DFT results

freestanding (110)-oriented tetragonal HfO₂ (P42/nmc) thin film with a thickness of 6 cation layers, orientation given for a 3.6 × 3.6 × 5.2 Å bulk cell, each surface carrying 1 adsorbed NH₃ per 26 Å²
functional: LDA on r2SCAN+rVV10 geometries
remark: not checked against measurements; the film left that phase as it relaxed, and what it became depends on the search; the bare film was held to its symmetry
energy change from the bare film (per NH3 taken up, negative if favorable): -3.136 eV

a free-standing (001) film of 4 cation layers cut from polar orthorhombic (Pca21) Hf0.5Zr0.5O2, polar axis c, Hf and Zr in alternate planes, with 1 × (OH⁻ added on the positive face and H⁺ added on the negative face) per 26 Å² cell
functional: PBEsol on r2SCAN+rVV10 geometries
remark: not checked against measurements; rough, as the bare film leaves this phase
energy change from the bare film (per pair of charges put on the faces, taking up H2O, negative if favorable): -0.909 eV

unsupported 3-cation-layer (001) slab cleaved from ferroelectric o-ZrO₂ (Pca21), polar axis along c, 2 H₂O adsorbed on each surface and 1 H⁺ transferred from the positive to the negative surface per 27 Å² cell
functional: LDA on r2SCAN+rVV10 geometries
remark: not checked against measurements; rough, as the bare film leaves this phase
energy change from the bare film (per cell, taking up H2O, negative if favorable): -7.606 eV